Calculated properties

rev-vdW-DF2 predicts that CH<sub>3</sub>CH<sub>2</sub>OH* dissociating to CH<sub>2</sub>CH<sub>2</sub>OH* + H* on Rh(111) at 2.5 Me-amd/nm² (1.57 nm² cell, Me-amd: N,N'-dimethylacetamidinate) (remark: this method missed its lab check on clean surfaces' barriers; it binds differently on the clean surface; the clean surface's cell may differ in width) has a TS energy shift, covered minus clean surface, gas-referenced of 0.17 eV.

r2SCAN-D4/SMD//B3LYP-D4 predicts that the Ge(OH)<sub>3</sub>-SiH<sub>3</sub> + HF<sub>2</sub>⁻ + NH<sub>4</sub>⁺ reaction (aqueous, Ge-Si cleavage, SiGe cluster model) (explicit solvation +3 H2O, 1 M etchant, components pre-bound, second alternative to the lowest path located, associative (addition first)) (remark: this method missed its lab check; a structure keeps a stray imaginary mode; ωB97M-V's barriers for Ge and SiGe are far above those from measured etch rates) has a free energy of activation ΔG<sub>act</sub> (25 °C, max. rise from reactants or any prior minimum) of 154.0 kJ mol⁻¹.

DFT (r2SCAN) gives a Ga atom (bonded to 4 O; 2.53 Å from the defect) at interstitial H (charge -1; as a hydroxyl; nearest metals Ga at 2.5 Å, Ga at 2.5 Å, Ga at 2.7 Å, Ga at 3.2 Å and Ga at 3.2 Å) in amorphous Ga2O3 (remark: such values missed their lab check; a learned potential made the glass; metals trap two of the electrons; the sign means little, as η is near 1) a C_Q (e²qQ/h) of ⁷¹Ga of 18.2 MHz and an EFG asymmetry parameter η of 0.98.

a mean-field microkinetic model on optB88-vdW//rev-vdW-DF2 (worse than guessing on published processes) gives Mo thermal ALD on Mo(321) with MoOCl<sub>4</sub> as the precursor and Al(CH<sub>3</sub>)<sub>3</sub> as the co-reactant (doses: 10 Pa for 2 s then 100 Pa for 10 s, with 5 s purges) (remark: this model missed its lab check; every site acts as a step edge in the model; saturation is unsure, as dense layers rebuild the surface; no growth of Mo, with solid Al2O3 favoured; that may be false, as this functional puts deposition too far uphill) a net growth per cycle (GPC) of Mo at 400 °C of 0.00 atoms/nm².

DFT (r2SCAN) predicts that an O atom (bonded to 3 In; 1.82 Å from the defect) at interstitial H (charge -1; as a hydroxyl; nearest metals In at 2.5 Å, In at 2.6 Å, In at 2.6 Å, In at 2.8 Å and In at 2.9 Å) in amorphous InZnO_x (In/Zn = 5/1) (remark: such values missed their lab check; a learned potential made the glass; it may ionize in a larger cell; metals trap two of the electrons, and in HSE06 such forms are almost never as stable as charge +1) has a ¹⁷O C_Q of 3.69 MHz and an EFG asymmetry parameter η of 0.22.

RPBE on r2SCAN geometries gives Ti substituting for Re at the I2 intrinsic stacking fault on (0001) in Re (space group P6<sub>3</sub>/mmc) (remark: not checked against measurements) a segregation energy at the site closest to the fault plane (negative = bound) of -0.455 eV.

DFT (r2SCAN) predicts that an O atom (bonded to 1 In, 1 Ga and 1 Zn; to 2 In and 1 Ga without the defect; 2.21 Å from the defect) at an O vacancy holding one H (charge +1; as H on metal; the missing O was bonded to 2 In, 1 Ga and 1 Zn; nearest metals Ga at 1.6 Å, Zn at 2.1 Å, In at 2.4 Å, In at 2.5 Å and Ga at 3.2 Å) in amorphous mixed oxide of indium, gallium and zinc in the atomic proportions 4:1:1 (remark: such values missed their lab check; a learned potential made the glass) has a ¹⁷O C_Q of -4.82 MHz and an EFG asymmetry parameter η of 0.75.

r2SCAN on HSE06 geometries gives a Ti<sub>Hf</sub>-F<sub>O</sub> pair in baddeleyite-type HfO<sub>2</sub> (charge -1, spin 1, on the O site with 3 Hf at a mean 2.08 Å, about C1 symmetry, nucleus: O with 2 Hf at 1.98 to 2.06 Å and 1 Ti at 2.13 Å, 2.13 Å from the atom with the most spin) (remark: the sign means little, as η is near 1) a ¹⁷O C<sub>Q</sub> of 0.37 MHz.

LAK with a full core hole on r2SCAN geometries gives an O atom (neighbours Ga at 1.91 Å (which has 5 O), In at 2.07 Å (5 O), In at 2.12 Å (5 O); 2.42 Å from the defect) at an O vacancy (charge +2; the missing O was bonded to 3 In and 1 Zn; nearest metals In at 2.2 Å, In at 2.3 Å, In at 2.6 Å, Zn at 2.7 Å and Ga at 3.1 Å) in a-InGaZnO<sub>4</sub> (cooling rate 3 K/ps) (broadening = 1 eV, energy calibrated to expt. ZnO peak) (remark: such values missed their lab check; a learned potential made the glass) an E<sub>onset</sub> (O K-edge, σ = 0.25 Mb) of 531.47 eV, an O K-edge XAS intensity-weighted average energy (IWAE, 528–548 eV) of 538.38 eV, an O K-edge NEXAFS peak position (1st of 5) of 532.6 eV, a hν at the 2nd of 5 O K-edge absorption maxima of 534.4 eV, an energy of the 3rd of 5 absorption maxima at the oxygen K edge of 536.7 eV and an O K-edge XAS peak position (4th of 5 peaks) of 538.2 eV.

LC-ωPBE-D3(BJ)/SMD//B3LYP-D4 predicts that Si-Ge bond breaking by HF<sub>2</sub>⁻(aq) in SiGe modeled as a SiH<sub>2</sub>(GeH<sub>3</sub>)-GeH<sub>3</sub> cluster (1 explicit waters beyond the reactants, c(etchant) = 1 mol/L, associative) (remark: this method missed its lab check; a lower path may exist; with so few waters the barrier may be far off; ωB97M-V's barriers for Ge and SiGe are far above those from measured etch rates) has a free energy of activation ΔG<sub>act</sub> (25 °C, max. rise from reactants or any prior minimum) of 111.0 kJ mol⁻¹ and a log10 of the Eyring rate constant per bond (s⁻¹) at 25 °C and 1 M etchant of -6.7.

DFT (PBEsol) predicts that wurtzite AlN with Ca on 25% of the cation sites and Sn on 25% of the cation sites (stress-free, one quasi-random Al24Ca12Sn12N48 cell, single domain) (remark: the same calculation in r2SCAN+rVV10 missed its lab check; the gap is narrow, which makes responses unsure) has a d33 of 13.4 pm/V, a d31 of -5.8 pm/V, a d15 of -6.3 pm/V and a d33,f (clamped film, along c) of 7.92 pm/V.

r2SCAN+rVV10//rev-vdW-DF2 predicts that NH<sub>2</sub>* on Si-terminated tetragonal WSi<sub>2</sub>(112) precovered with 14.5 Si*/nm² (surface cell area 1.24 nm²) (remark: the same calculation in rev-vdW-DF2 missed its lab check on clean surfaces; the search may have missed a lower arrangement of the layer) has a ΔE<sub>f</sub> [NH<sub>3</sub>(g)/H<sub>2</sub>(g) reference] of -1.18 eV and a change in adsorption energy relative to the clean surface (positive = weaker binding) of 0.00 eV.

ωB97M-V//ωB97X-D3(BJ) gives the gas-phase dissociative ionization e⁻ + Fe(chd)(CO)3 → Fe(CO)3 + chd⁺ + 2 e⁻ (chd: 1,3-cyclohexadiene) (remark: not checked against measurements; the double hybrid and the other functionals disagree) a thermochemical reaction threshold ΔE(0 K) of 10.28 eV.

a mean-field microkinetic model on rev-vdW-DF2 (worse than guessing on published processes) predicts that thermal ALD of ScSi on Sc/Si-terminated ScSi(010) (axes c < a < b) from ScI<sub>3</sub>, then SiH<sub>3</sub>Cl (doses: 10 Pa for 2 s then 100 Pa for 10 s, with 5 s purges) (remark: this model missed its lab check; the model has no silicide that is richer in Si; some by-products' volatility is assumed; whether it grows is reversed if a metal atom can join or leave the film with one halogen; no growth of ScSi; that may be false, as this functional puts deposition too far uphill) has a net growth per cycle (GPC) of Sc at 400 °C of 0.00 atoms/nm².

rev-vdW-DF2 gives a 6-atom In cluster on monolayer 1T-HfS2 (unreacted with the surface) (remark: the same calculation in r2SCAN+rVV10 missed its lab check; a larger cell may hold a lower, longer shape) a ΔE(upright or heaped − flat-lying) of 0.46 eV.

ωB97M-V with measured sublimation enthalpies and rev-vdW-DF2's formation energy of the solid gives the reaction 31 Ni(Me-amd)2(g) + 12 SiHCl3(g) → Ni31Si12(s) + 62 CH3NC(CH3)NCH2(g) + 19 H2(g) + 36 HCl(g) (Me-amd: N,N'-dimethylacetamidinate) (remark: this method missed its lab check) an enthalpy of reaction at 298 K of 48.73 eV.

DFT (r2SCAN) predicts that an O<sub>P</sub>-Cd<sub>Ga</sub> pair in GaP (Cs-symmetric defect, net charge -2) has an average O–Ga bond length (2 bonds of the defect O, 64-site supercell, single k-point) of 1.876 angstrom and a total spin moment m<sub>spin</sub> of 0 Bohr magnetons.

r2SCAN+rVV10 predicts that (Be, Hf) co-doped layered hexagonal AlN with 8.33% Be and 8.33% Hf on the cation sites, layers held flat (fully relaxed, single Al<sub>40</sub>Be<sub>4</sub>Hf<sub>4</sub>N<sub>48</sub> SQS) (remark: not checked against measurements) has an energy difference from the wurtzite phase, E − E<sub>wurtzite</sub> of 174.6 meV per formula unit.

DFT (PBEsol) predicts that polar orthorhombic (Pca21) Hf0.5Zr0.5O2 with Ba on 6.25% of the cation sites and Nb on 12.5% of the cation sites (stress-free, one quasi-random Hf13Zr13Nb4Ba2O64 cell, single domain, axis 1 the long one and 3 along the polarization as counted from fluorite) (remark: not checked against measurements) has an elastic modulus C11 of 304 GPa, an elastic modulus C22 of 324 GPa, an elastic modulus C33 of 313 GPa, an elastic modulus C23 of 109 GPa, an elastic modulus C13 of 91 GPa and an elastic modulus C12 of 120 GPa.

hybrid DFT (HSE06) predicts that complex of one indium vacancy and 2 hydrogen atoms near the a-HfO<sub>2</sub>/a-In<sub>2</sub>O<sub>3</sub> interface (3.0 angstroms inside the In<sub>2</sub>O<sub>3</sub> (amorphous) from interface 1) (remark: one site in one model; includes a wider rearrangement of the stack; not checked against measurements) has a DFT reaction energy of passivation against H<sub>2</sub> molecules, E<sub>F</sub> at mid-gap in amorphous In<sub>2</sub>O<sub>3</sub> (negative values exothermic) of -4.60 eV.

transition-state theory on r2SCAN+rVV10 predicts that a single F adatom supported on a MoSe<sub>2</sub> monolayer sheet (remark: this method missed its lab check on barriers; the program warned about an electronic state) has a Γ<sub>hop</sub> per path in the easiest direction at 25 °C of 6.3e+06 s⁻¹, a Γ<sub>hop</sub> per path in the easiest direction at 100 °C of 1e+08 s⁻¹, a Γ<sub>hop</sub> per path in the easiest direction at 250 °C of 2.6e+09 s⁻¹ and a Γ<sub>hop</sub> per path in the easiest direction at 400 °C of 1.6e+10 s⁻¹.

PBE0-D3(BJ)//ωB97X-D3(BJ) predicts that the gas-phase ion-pair formation e⁻ + Ti(SiH3)(NMe2)3 → Ti(SiH3)(NMe2)2⁻ + NMe2⁺ (rearranged) + e⁻ (remark: not checked against measurements) has a thermochemical reaction threshold ΔE(0 K) of 8.51 eV.

hybrid DFT (HSE06) gives a Te<sub>O</sub> center in ZnO (μ<sub>tot</sub>(q = +6) = 0 μB, μ<sub>tot</sub>(q = +5) = 1 μB) (remark: the same atoms are lower as another defect; it has rearranged away from the named sites; one charge is never the lowest (negative U); an unsure charge correction; one vibration describes it poorly; such values missed their lab check) a Huang–Rhys factor on the q = +6 potential energy surface, starting from the q = +5 structure of 120, an accepting-mode phonon energy ħΩ for charge state +6, along the +6/+5 configuration coordinate of 18 meV and an accepting-mode phonon energy ħΩ for charge state +5, along the +6/+5 configuration coordinate of 20 meV.

hybrid DFT (HSE06) gives a Sn<sub>Si</sub>-S<sub>Si</sub> pair in Si (charge +1, spin 1/2, about C3v symmetry, nucleus: Si with 4 Si at 2.35 to 2.37 Å, 3.76 Å from the atom with the most spin, mean of 6 alike) (remark: probably depends on the cell's size; the isotropic part lacks core polarization) a ²⁹Si A-tensor principal component of least magnitude of -13.3 MHz, a ²⁹Si hyperfine parameter A<sub>2</sub> (principal values ordered by magnitude) of -14.2 MHz and a silicon-29 hyperfine interaction along the principal axis of strongest coupling of -16.3 MHz.